Simulation summary

We ran r²SCAN+rVV10 on the reaction O-H* + Mo(NtBu)2(NMe2)2 → O-Mo(NtBu)2(NMe2)* + HNMe2 (first ligand exchange) on SiO2(101) surface (α-cristobalite) bearing 4.9 OH/nm² as single silanols (1.63 nm² surface cell) (remark: not checked against measurements) and found that its adsorption energy before reaction (negative if bound) is -1.28 eV, its reaction energy (from the separated reactants to the separated products) is -1.20 eV, its reaction energy (from the separated reactants to the separated products, at the best site found) is -1.37 eV, its reaction energy (from the separated reactants to the adsorbed products, before desorption) is -1.77 eV and its desorption energy of the gaseous product is 0.57 eV.